Al2Si2O5(OH)4 (P1): theory against experiment

### Longitudinal speed of sound
| source | value | notes |
|---|---|---|
| r2SCAN+rVV10 | 6.37 km/s | calculated |
| lab | 5.51 km/s | kaolinite |

### Shear modulus
| source | value | notes |
|---|---|---|
| r2SCAN+D4 | 29 GPa | calculated |
| r2SCAN+rVV10 | 28.7 GPa | calculated |
| lab | 19.7 GPa | kaolinite |